Computed values

cubic ordered Sr0.75Ca0.25O in Pm-3m, #221, p-type transport by HSE06 + spin-orbit coupling => highest power factor over relaxation time (300 K) 36 ×10¹⁰ W/(m K² s), highest power factor over relaxation time (600 K) 95 ×10¹⁰ W/(m K² s), highest power factor over relaxation time (900 K) 140 ×10¹⁰ W/(m K² s)
MnAl2AsO8 in Cmmm by r²SCAN+U => rms displacement along one axis at 0 K (Mn) 0.034 Å, rms displacement along one axis at 0 K (Al) 0.043 Å, rms displacement along one axis at 0 K (As) 0.031 Å, rms displacement along one axis at 0 K (O) 0.049 Å
rhombohedral B4C in R-3m, #166 by r²SCAN => rms displacement at 298 K (B, c) 0.056 Å, rms displacement at 298 K (B, perpendicular to c) 0.056 Å, rms displacement at 298 K (C, c) 0.054 Å, rms displacement at 298 K (C, perpendicular to c) 0.058 Å
triclinic PSSb in P1, #1 by r²SCAN and r²SCAN+rVV10 => largest Pockels coefficient 7.40 pm/V, largest n3r 212 pm/V, largest n3r over the permittivity along the field 19.8 pm/V